DFT results

[DFT-LDA] tetragonal Be1 Ge1 Hg1 Te4 (I-4) (remark: doubtful: the gap is so narrow that the bands may be inverted): hole conductivity effective mass (directional harmonic mean) = 0.108 m₀
[HSE] In2GaAlP3Sb (Cm) (remark: without LO-TO splitting): highest-frequency Γ mode without LO–TO splitting = 387 cm⁻¹